Within PBEsol, Pt₄Ag(101̄1) (R3̄m) (t_film = 9.5 Å) is found to have a specific surface energy of 2.0 J/m^2.
Within PBEsol, Cd₃Zn₃S₄Se₂(100) (C2) (t_film = 12.1 Å) is found to have a specific surface energy of 0.4 J/m^2.